First-principles data

Crystal  Case  Functional  Remark  Result
Cu_n cluster (n = 2) on Si(100)-(2×1) precovered with one NH2 + H pair per dimer, all NH2 on a single side of the dimer row  most favorable adsorption geometry found, cluster unreacted with the surface  rev-vdW-DF2  the same calculation in r2SCAN+rVV10 missed its lab check; an atom lies within the surface; may include a change of the surface itself; includes the cost of raising sunken adatoms to the surface; a much lower form may have been missed; rests on an intact structure that is metastable against reacting with the surface  binding energy per atom against isolated adatoms (positive if bound) 0.52 eV; energy to detach one atom as an isolated adatom 1.04 eV
Mo_2 cluster on α-Al2O3(0001) hydroxylated with 15.3 bridging OH per nm²  most favorable adsorption geometry found, cluster unreacted with the surface  rev-vdW-DF2  the same calculation in r2SCAN+rVV10 missed its lab check; rests on an intact structure that is metastable against reacting with the surface  binding energy per atom against isolated adatoms (positive if bound) 2.33 eV; energy to detach one atom as an isolated adatom 4.66 eV
adsorbed Pt cluster of size n = 5 on Ti(0001)  most favorable adsorption geometry found, cluster unreacted with the surface  RPBE  the same calculation in r2SCAN+rVV10 missed its lab check; the slab's magnetism may be an artefact  binding energy per atom against isolated adatoms (positive if bound) -0.09 eV; energy per atom relative to the bulk metal -1.65 eV; binding energy per atom against free atoms (positive if bound) 6.48 eV; energy to split into adsorbed clusters of 3 and 2 atoms -0.20 eV
a 3-atom Mn cluster on monolayer h-BN  lowest form found, unreacted with the surface  GGA-PBEsol  the same calculation in r2SCAN+rVV10 missed its lab check  binding energy per atom against isolated adatoms (positive if bound) 1.04 eV; energy to detach one atom as an isolated adatom 1.59 eV; binding energy per atom against free atoms (positive if bound) 1.12 eV